Formula	System	Functional	Remark	Result
Rh(CH2CHCH)(ads) on Rh(100)	-	rev-vdW-DF2	-	nearest-neighbor distance from adsorbate Rh to surface Rh 2.54 Å; d_min(C–Rh), adsorbate C to surface Rh 2.04 Å; length of the longest C-H bond within the adsorbed species 1.10 Å; length of the longest Rh-C bond within the adsorbed species 2.23 Å; longest carbon-carbon bond length in the adsorbate 1.47 Å
Rh(CH2CHCH2)(CO)2 adsorbed on (110)-oriented RhAl with Al/Rh termination after predeposition of 15.8 Rh atoms/nm²	in-plane cell area 1.01 nm²	rev-vdW-DF2	it may split as it lands	nearest-neighbor distance from adsorbate Rh to surface Rh 2.61 Å; d_min(C–Rh), adsorbate C to surface Rh 1.91 Å; length of the longest Rh-C bond within the adsorbed species 2.19 Å; longest carbon-carbon bond length in the adsorbate 1.42 Å; length of the longest C-O bond within the adsorbed species 1.20 Å